Relaxed structures from a DFT study of interstitial H near the interface of pseudomorphic In0.5Ga0.5As on InP(001)

They can include metastable forms and reference structures, such as a clean host or a free molecule. Learned potentials proposed many of the starting structures, and made any amorphous part.

A periodic cell (As112Ga48HIn144P80, charge -1), relaxed in HSE06:
385
Lattice="11.8138 11.8138 0 -11.8138 11.8138 0 0 0 35.5036" pbc="T T T"
As -1.534 1.568 0.748
As 1.537 4.34 0.744
As -7.441 7.475 0.742
As -1.533 7.477 0.742
As 4.371 7.475 0.744
As 1.535 10.244 0.744
As 7.442 10.245 0.747
As -4.368 10.25 0.735
As -7.44 13.383 0.744
As -1.535 13.38 0.737
As 4.37 13.382 0.743
As -4.373 16.152 0.744
As 1.534 16.154 0.742
As 7.443 16.153 0.745
As -1.535 19.288 0.744
As 1.535 22.06 0.746
In 0.001 -0.001 2.187
Ga -2.953 2.955 2.234
Ga 2.954 2.954 2.232
In -5.907 5.908 2.18
In 0.002 5.908 2.181
In 5.905 5.906 2.183
Ga -8.859 8.859 2.23
Ga -2.951 8.869 2.223
Ga 2.953 8.859 2.232
In -5.901 11.815 2.175
In -0.001 11.814 2.178
In 5.904 11.814 2.182
Ga -2.952 14.763 2.224
Ga 2.952 14.769 2.228
In 0.001 17.721 2.181
Ga -2.953 20.672 2.233
As -1.594 4.457 3.67
As 4.309 4.453 3.675
As -4.31 7.375 3.658
As 1.598 7.359 3.675
As -7.495 10.36 3.662
As -1.594 10.36 3.672
As 4.309 10.358 3.672
As 10.217 10.356 3.673
As -10.213 13.269 3.672
As -4.307 13.268 3.67
As 1.594 13.268 3.667
As 7.499 13.268 3.67
As -1.595 16.258 3.664
As 4.308 16.267 3.669
As -4.311 19.171 3.672
As 1.596 19.176 3.672
In -0.005 2.948 5.125
Ga -2.953 5.928 5.144
In -5.907 8.861 5.122
In 0.006 8.864 5.126
In 5.908 8.86 5.125
In -5.903 14.768 5.122
In 0.001 14.767 5.123
In 5.908 14.772 5.122
In 0.008 20.681 5.13
Ga 2.95 5.903 5.171
Ga -8.85 11.809 5.154
Ga -2.952 11.814 5.162
Ga 2.95 11.817 5.158
Ga 8.862 11.817 5.159
Ga -2.951 17.709 5.153
Ga 2.954 17.722 5.161
As 1.582 4.417 6.617
As -4.323 4.457 6.577
As -1.58 7.394 6.608
As 4.323 7.389 6.612
As -10.22 10.345 6.601
As -4.322 10.331 6.611
As 1.593 10.33 6.615
As 7.496 10.322 6.608
As -7.487 13.298 6.605
As -1.582 13.296 6.611
As 4.319 13.296 6.602
As 10.22 13.299 6.6
As -4.323 16.238 6.611
As 1.586 16.237 6.61
As -1.583 19.187 6.592
As 4.321 19.206 6.61
Ga -2.977 2.977 8.056
In -5.906 5.907 8.077
In -0.004 5.904 8.09
In 5.906 5.908 8.091
Ga -8.867 8.867 8.072
Ga -2.952 8.859 8.081
Ga 2.965 8.861 8.096
In -5.909 11.814 8.082
In 0.005 11.813 8.083
In 5.883 11.785 8.072
In 11.796 11.812 8.094
Ga -8.855 14.759 8.09
Ga -2.953 14.768 8.081
Ga 2.956 14.765 8.081
In 0 17.721 8.082
Ga -2.97 20.626 8.069
As -1.599 4.435 9.55
As -4.318 7.386 9.549
As 10.243 10.242 9.493
As -7.499 10.334 9.548
As -10.21 13.29 9.549
As -4.316 13.291 9.55
As 7.408 13.367 9.473
As -1.59 16.241 9.55
As 1.59 19.201 9.548
As 4.315 4.432 9.551
As 1.595 7.382 9.55
As -1.589 10.335 9.55
As 4.334 10.312 9.577
H 10.384 13.205 9.626
As 1.597 13.289 9.551
As 4.313 16.248 9.551
As -4.338 19.195 9.565
Ga 9.341 12.305 10.529
In -0.012 2.943 11.027
Ga -2.949 5.91 11.013
Ga 2.971 5.923 11.029
In -5.91 8.859 11.018
In 0.007 8.859 11.023
Ga -8.858 11.821 11.012
Ga -2.952 11.814 11.017
Ga 2.972 11.814 11.017
In -5.908 14.771 11.023
In 0.005 14.768 11.018
In 5.884 14.775 11.048
Ga -2.951 17.728 11.015
Ga 2.949 17.724 11.01
In -0.013 20.652 11.036
In 5.987 8.924 11.109
As 7.653 10.46 12.377
As -4.319 4.442 12.494
As 1.599 4.45 12.476
As -1.583 7.377 12.491
As 4.343 7.395 12.482
As -4.323 10.345 12.488
As 1.593 10.344 12.488
As -10.24 10.352 12.482
As -7.491 13.283 12.492
As -1.583 13.283 12.488
As 4.339 13.256 12.514
As -4.323 16.255 12.489
As 1.589 16.25 12.49
As -1.606 19.189 12.51
As 4.317 19.192 12.488
As 10.253 13.341 12.586
Ga 2.948 2.962 13.932
Ga -2.953 8.86 13.936
Ga 2.966 8.858 13.94
Ga 8.775 8.901 13.895
In 5.981 11.722 13.918
Ga -2.955 14.769 13.934
Ga 2.962 14.756 13.932
Ga 2.941 20.68 13.929
In -5.909 5.908 13.975
In 0.008 5.9 13.972
In 5.903 5.913 13.98
In -5.908 11.814 13.978
In 0.005 11.811 13.973
Ga 8.841 14.781 13.984
In -0.008 17.72 13.972
In -0.01 23.61 14.004
As -1.598 4.427 15.443
As 4.309 4.405 15.427
As -4.313 7.41 15.427
As 1.597 7.406 15.425
As -7.51 10.315 15.423
As -1.596 10.315 15.425
As 4.32 10.321 15.417
As 10.193 10.292 15.425
As -10.215 13.313 15.427
As -4.309 13.313 15.426
As 1.597 13.312 15.426
As 7.478 13.299 15.428
As -1.598 16.217 15.428
As 4.308 16.22 15.425
As -4.309 19.216 15.429
As 1.591 19.222 15.422
In -0.002 2.953 16.915
Ga -2.954 5.919 16.878
Ga 2.953 5.907 16.867
In -5.912 8.863 16.913
In 0.003 8.86 16.915
In 5.903 8.856 16.909
Ga -8.861 11.819 16.868
Ga -2.953 11.814 16.867
Ga 2.961 11.81 16.859
Ga 8.861 11.817 16.858
In -5.908 14.768 16.916
In 0 14.764 16.916
In 5.901 14.759 16.915
Ga -2.958 17.72 16.866
Ga 2.95 17.722 16.86
In -0.012 20.675 16.912
As -4.377 4.522 18.35
As -10.282 10.427 18.348
As 7.44 10.428 18.347
As 1.534 4.522 18.353
As -1.535 7.302 18.361
As 4.37 7.292 18.354
As -4.374 10.429 18.352
As 1.537 10.43 18.35
As -7.44 13.199 18.356
As -1.535 13.197 18.355
As 4.365 13.198 18.357
As 10.276 13.2 18.352
As -4.371 16.332 18.356
As 1.534 16.336 18.351
As -1.537 19.102 18.355
As 4.369 19.106 18.35
In -0.001 0.001 19.949
In -2.956 2.955 19.903
In 2.952 2.954 19.907
In -8.863 8.862 19.904
In -2.956 8.866 19.912
In 2.952 8.86 19.906
In 8.856 8.861 19.901
In 5.907 11.811 19.949
In -2.954 14.765 19.909
In 2.95 14.768 19.907
In -5.909 5.907 19.951
In 0 5.907 19.954
In 5.906 5.906 19.953
In -5.907 11.814 19.956
In 0.002 11.812 19.953
In -0.001 17.72 19.953
P 1.47 1.497 21.407
P -1.473 4.41 21.407
P -4.439 7.405 21.408
P 1.47 7.405 21.409
P 7.377 7.405 21.407
P -7.379 10.315 21.407
P -1.471 10.319 21.411
P 4.435 10.316 21.407
P -4.436 13.311 21.411
P 1.468 13.312 21.41
P 7.376 13.312 21.405
P -7.378 16.222 21.409
P -1.471 16.221 21.41
P 4.434 16.224 21.407
P 1.47 19.219 21.407
P -1.472 22.129 21.405
In -0.001 2.953 22.897
In -2.955 5.907 22.861
In 2.953 5.907 22.862
In -5.909 8.861 22.899
In -0.001 8.86 22.9
In 5.906 8.86 22.897
In -8.862 11.814 22.861
In -2.954 11.815 22.866
In 2.953 11.814 22.861
In 8.86 11.814 22.858
In -5.908 14.767 22.9
In -0.001 14.767 22.901
In 5.906 14.767 22.896
In -2.955 17.721 22.861
In 2.952 17.721 22.861
In -0.002 20.675 22.896
P -4.426 4.437 24.354
P 1.481 4.437 24.354
P -1.483 7.376 24.355
P 4.425 7.377 24.355
P -10.333 10.344 24.354
P -4.426 10.344 24.356
P 1.482 10.345 24.356
P 7.388 10.345 24.353
P -7.39 13.283 24.355
P -1.483 13.284 24.359
P 4.425 13.284 24.354
P 10.331 13.283 24.353
P -4.425 16.251 24.355
P 1.482 16.252 24.356
P -1.482 19.191 24.354
P 4.424 19.19 24.356
In -0.001 0 25.825
In -2.954 2.953 25.824
In 2.952 2.954 25.825
In -5.908 5.907 25.826
In -0.001 5.906 25.826
In 5.906 5.907 25.826
In -8.862 8.861 25.826
In -2.954 8.86 25.827
In 2.953 8.861 25.826
In 8.86 8.861 25.824
In -5.908 11.814 25.827
In 0 11.814 25.828
In 5.907 11.814 25.825
In -2.955 14.769 25.828
In 2.954 14.768 25.826
In -0.001 17.722 25.826
P 1.474 1.477 27.299
P -1.476 4.429 27.299
P 4.43 4.43 27.299
P -4.432 7.383 27.301
P 1.475 7.383 27.299
P 7.382 7.385 27.299
P -7.384 10.337 27.3
P -1.476 10.337 27.301
P 4.432 10.338 27.299
P 10.338 10.338 27.299
P -4.433 13.291 27.301
P 1.476 13.291 27.3
P 7.382 13.29 27.299
P -1.476 16.245 27.3
P 4.431 16.244 27.301
P 1.475 19.198 27.3
In -0.001 2.953 28.772
In -2.954 5.906 28.773
In 2.953 5.907 28.773
In -5.908 8.86 28.772
In 0 8.86 28.772
In 5.907 8.861 28.772
In -8.862 11.814 28.773
In -2.954 11.814 28.773
In 2.955 11.814 28.772
In 8.86 11.814 28.773
In -5.908 14.768 28.772
In 0 14.768 28.772
In 5.907 14.767 28.772
In -2.954 17.723 28.772
In 2.953 17.721 28.773
In -0.001 20.675 28.772
P -1.482 1.484 30.246
P -4.425 4.422 30.246
P 1.481 4.423 30.245
P -7.389 7.391 30.246
P -1.482 7.39 30.244
P 4.425 7.391 30.244
P -10.333 10.331 30.246
P -4.426 10.33 30.245
P 1.483 10.33 30.244
P 7.389 10.33 30.246
P -7.39 13.298 30.245
P -1.482 13.298 30.244
P 4.426 13.297 30.245
P -4.426 16.239 30.243
P 1.482 16.237 30.245
P -1.483 19.206 30.245
In 0 0 31.702
In -2.953 2.953 31.739
In 2.952 2.953 31.738
In -5.907 5.907 31.7
In 0 5.906 31.701
In 5.907 5.908 31.7
In -8.861 8.861 31.738
In -2.954 8.86 31.735
In 2.954 8.861 31.737
In 8.86 8.861 31.739
In -5.908 11.814 31.699
In 0.001 11.814 31.697
In 5.907 11.814 31.702
In -2.954 14.769 31.735
In 2.954 14.767 31.737
In 0 17.722 31.7
P -1.47 4.451 33.194
P 4.436 4.452 33.191
P -4.436 7.362 33.192
P 1.472 7.362 33.191
P -7.378 10.359 33.192
P -1.469 10.358 33.188
P 4.436 10.358 33.193
P 10.343 10.359 33.195
P -10.343 13.27 33.194
P -4.437 13.272 33.188
P 1.471 13.269 33.191
P 7.378 13.269 33.195
P -1.472 16.266 33.191
P 4.437 16.265 33.192
P -4.436 19.177 33.193
P 1.47 19.177 33.192
In 0 2.953 34.65
In -5.906 8.861 34.645
In 0.001 8.861 34.644
In 5.907 8.861 34.648
In -5.907 14.768 34.645
In 0 14.768 34.643
In 5.907 14.768 34.648
In 0 20.675 34.648
In -2.953 5.908 34.694
In 2.954 5.907 34.692
In -8.86 11.814 34.695
In -2.952 11.816 34.683
In 2.952 11.814 34.693
In 8.861 11.814 34.697
In -2.954 17.72 34.693
In 2.954 17.721 34.691
